crystal & symmetry & case & functional & remark & result \\
\hline
AgBC$_{4}$P$_{2}$N$_{2}$ & Cmm2 & - & PBEsol+D3(BJ) & - & computed electronic band gap 3.28 eV \\
Ba3Sr & Fm-3m & - & GGA-PBEsol & - & density of electronic states g(E) within roughly 0.2 eV on either side of the Fermi level 1.474 states/eV per atom; average Fermi velocity 2.617 10⁵ m/s; free-carrier plasma energy averaged over all directions 2.523 eV; direction-averaged ρλ 26.06 10⁻¹⁶ Ω m² \\
CsRbAu$_{2}$Te$_{2}$Se$_{4}$ & C2 & uniaxial strain ε = +1% along [100] & HISS & - & computed electronic band gap 2.00 eV \\
pyrite-type SiN$_{2}$ & - & uniaxial strain ε = -1% along [111] & r²SCAN & - & strain-induced change in total energy 2.035 meV atom⁻¹; uniaxial tensile stress (negative in compression) -8.975 GPa \\
SnSiO$_{4}$ & P222$_{1}$ & - & GGA-PBEsol & - & V/N 17.8 Å³/atom \\
Ra$_{2}$MgCaSe$_{4}$ & P2/m & at the lattice parameters of Ba$_{2}$MgCaSe$_{4}$ & r²SCAN & - & minimum optical phonon frequency ω$_{min}$ at the Γ point (imaginary modes negative) 45.03 cm^-1; average high-frequency dielectric constant 5.409; long-wavelength refractive index n$_{∞}$ averaged over polarisation directions 2.326 \\
RbMgP & P4/nmm & - & GGA-PBEsol & - & V/N 26.2 Å³/atom \\
CdY$_{2}$O$_{4}$ & Cmcm & - & r²SCAN & without LO-TO splitting & highest Γ-point phonon frequency 567 cm^-1 \\
Mg2AgInSe4 & I-42m & - & DD-r2SCANH & - & computed electronic band gap 2.70 eV \\
Pb2Si3 & R-3m & - & HSE & - & computed electronic band gap 0.00 eV \\
HfZrTi$_{2}$N$_{4}$ & Pmm2 & - & r²SCAN & - & total EPC strength λ 0.403; electronic mean free path ℓ at 300 K 7.519 nm \\
Cu$_{2}$Co$_{2}$PtNi & P4/mmm & (001) plane strained biaxially by +1% & PBEsol+DMFT & - & largest long-lived d-shell local moment in the paramagnetic state 1.523 Bohr magnetons; max. instantaneous d moment 1.839 Bohr magnetons; mass enhancement m*/m 5.242 \\
SrHgAsI & R-3m & - & PET-OMat-S+D3(BJ) (machine-learned potential) & - & formation enthalpy -1.00 eV/atom \\
SnGe2Si3N8 & R-3m & - & vdW-DF3-opt1 & - & electron band mass 0.27 m₀ \\
MgCdZn$_{3}$S$_{5}$ & R3m & (0001) plane strained biaxially by +2% & HSE & - & computed electronic band gap 2.88 eV \\
Sr$_{3}$PdAs$_{4}$ & Immm & - & r2SCAN+rVV10 & - & formation enthalpy -1.06 eV/atom \\
CsRbLi$_{4}$I$_{6}$ & C2/m & - & r²SCAN & - & harmonic average of the effective mass of holes over crystal directions 0.788 m₀ \\
Li$_{2}$ZnSiS$_{4}$ & I$\bar{4}$ & - & GGA-PBEsol & without LO-TO splitting & highest Γ-point phonon frequency 506 cm^-1 \\
CuHg$_{2}$GaTe$_{3}$S & Cm & +3.6% (001) biaxial strain, out-of-plane dimension fixed & GGA-PBEsol & - & minimum optical phonon frequency ω$_{min}$ at the Γ point (imaginary modes negative) 32.03 cm^-1 \\
Pb$_{3}$Zn$_{2}$Se$_{2}$Te$_{3}$ & R3m & - & r²SCAN & - & formation enthalpy -0.45 eV/atom \\
CaMg$_{5}$N$_{4}$ & C2 & - & r2SCAN+D4 & - & harmonic average of the effective mass of holes over crystal directions 0.541 m₀; maximum zone-centre vibrational frequency of the computational cell 590.0 cm^-1; formation energy referenced to the R$\bar{3}$c phases of Ca$_{3}$N$_{2}$ and Mg$_{3}$N$_{2}$ 27.59 meV atom⁻¹ \\
MgZn4SeTe4 & Imm2 & - & GGA-PBEsol & - & harmonic average of the effective mass of holes over crystal directions 0.239 m₀; G$_{VRH}$ 20.51 GPa; Hill-averaged Young's modulus 54.02 GPa; ν$_{VRH}$ 0.317; longitudinal wave speed c$_{L}$ in a polycrystal 3.822 km/s \\
Au$_{4}$Pd$_{3}$ & I4/mmm & at the lattice parameters of Au$_{4}$Cu$_{3}$ & GGA-PBEsol & - & avg. NN distance r$_{NN}$ 2.656 Å; mean first-shell distance at the Pd site 2.771 Å \\
Zn6TiO8 & Fm-3m & - & DFT-LDA & - & harmonic average of the effective mass of holes over crystal directions 0.840 m₀ \\
Sr2AlAsO6 & Fm-3m & +1% uniaxial strain along [111] & PET-OMat-S (machine-learned potential) & - & V/N 11.2 Å³/atom \\
SbSeBr & P3m1 & - & rev-vdW-DF2 & - & V/N 29.8 Å³/atom \\
Al$_{4}$PAs$_{3}$ & Amm2 & under an applied pressure of 2 GPa & GFN1-xTB (tight binding) & - & V/N 21.0 Å³/atom \\
Ti$_{3}$GaC & Pm$\bar{3}$m & - & r2SCAN+rVV10 & - & computed electronic band gap 0.00 eV \\
InPSnS & R3m & - & GGA-PBEsol & - & formation enthalpy -0.16 eV/atom \\
RbGeP & R3m & - & GGA-PBEsol & - & electron band mass 0.33 m₀ \\
TaPd & P4/nmm & - & PBEsol+DMFT & - & largest long-lived d-shell local moment in the paramagnetic state 0.020 Bohr magnetons; max. instantaneous d moment 0.820 Bohr magnetons; mass enhancement m*/m 1.008 \\
InGa$_{2}$BSb$_{4}$ & Pm & +3% (001) biaxial strain, out-of-plane dimension fixed & HSE & - & strain-induced change in total energy 19.43 meV atom⁻¹; ⟨σ$_{∥}$⟩ (tension positive) 3.529 GPa \\